Computed values

1. Li1 O5 Si1 Ta1 (No. 15): r²SCAN (on a learned potential's structures, which DFT didn't relax again where its forces were small, with any size correction from that potential's own relaxations) diffusion barrier of interstitial copper along the most favourable path 0.377 eV
2. samarium arsenate (No. 141): r²SCAN (on a learned potential's structures, which DFT didn't relax again where its forces were small, with any size correction from that potential's own relaxations) diffusion barrier of interstitial copper along the most favourable path 0.032 eV